Calculations on CsFe2SiAs (space group I4mm) (spins ferromagnetic) with SCAN yield a net moment of 0.54 μB/atom.

With GGA-PBEsol, we obtain for Mg4Zn3O7 (space group Cm) (+1.5% [001] uniaxial strain) a lattice constant a of 13.03 Å, a lattice constant b of 2.992 Å, a lattice constant c of 7.448 Å, a density of 5.011 g/cm³, a mean distance to the nearest neighbour of 2.110 Å and a shortest distance from Mg to its first shell of neighbours of 2.099 Å.

With PET-OMAD-S+D3(BJ) (machine-learned potential), we obtain for Fe2P-type barium dichloride an elastic Debye temperature of 221.5 K.

With PBE+U, we obtain for AgSbTi2O6 (space group R3) a volume of 13.9 Å³/atom.